Simulation summary

r2SCAN predicts that Be$_{2}$CuInTe$_{4}$ (space group I$\bar{4}$2m) has a ΔE$_{f}$ of -0.4 eV atom⁻¹.
LDA gives C$_{6}$H$_{4}$ClN$_{3}$ (space group P$\bar{1}$) (remark: doubtful: it includes the strain energy of another functional's geometry) a ΔE$_{f}$ of -0.1 eV atom⁻¹.
r2SCAN predicts that Ca$_{2}$Ir$_{4}$InSi$_{3}$ (space group P$\bar{4}$m2) has a ΔE$_{f}$ of -0.8 eV atom⁻¹.
rev-vdW-DF2 gives MoPt2Se6 (space group C2/m) a ΔE$_{f}$ of -0.3 eV atom⁻¹.
rev-vdW-DF2 gives TiMo2S2Se4 (space group P3m1) a ΔE$_{f}$ of -0.9 eV atom⁻¹.
LDA gives Hf2Se3 (space group C2/m) a ΔE$_{f}$ of -1.3 eV atom⁻¹.
r2SCAN gives Ru$_{5}$Pd$_{2}$Si$_{2}$Ge$_{2}$ (space group P3m1) (remark: doubtful: it includes the strain energy of another functional's geometry) a ΔE$_{f}$ of -0.2 eV atom⁻¹.
PBEsol gives V3CrN4 (space group R-3m) (remark: doubtful) a ΔE$_{f}$ of -1.0 eV atom⁻¹.
rMS-RPBEl gives Sc$_{8}$Au$_{6}$CdIn (space group C2/m) (remark: doubtful: it includes the strain energy of another functional's geometry) a ΔE$_{f}$ of -0.8 eV atom⁻¹.
LDA predicts that ordered AuMg$_{0.5}$Zn$_{0.5}$ (space group P4/mmm) (remark: doubtful: it includes the strain energy of another functional's geometry) has a ΔE$_{f}$ of -0.5 eV atom⁻¹.
RPA@r2SCAN gives SrAuIn$_{2}$Ge (space group I4mm) a ΔE$_{f}$ of -0.5 eV atom⁻¹.
RPA@r2SCAN predicts that V$_{5}$CoSi$_{2}$ (space group P$\bar{4}$m2) has a ΔE$_{f}$ of -0.4 eV atom⁻¹.
r2SCAN gives ZrSi$_{5}$Ge$_{6}$ (space group C222) a ΔE$_{f}$ of 0.2 eV atom⁻¹.
vdW-DF predicts that Cs2CuTe2 (space group C2/m) (remark: doubtful: it includes the strain energy of another functional's geometry) has a ΔE$_{f}$ of -0.8 eV atom⁻¹.
LDA predicts that Ti$_{3}$Al$_{7}$ (space group C2/m) (remark: doubtful: it includes the strain energy of another functional's geometry) has a ΔE$_{f}$ of -0.4 eV atom⁻¹.
HSE06 gives MnFeCo4Ga2 (space group P4/mmm) (remark: doubtful: it includes the strain energy of another functional's geometry) a ΔE$_{f}$ of -0.2 eV atom⁻¹.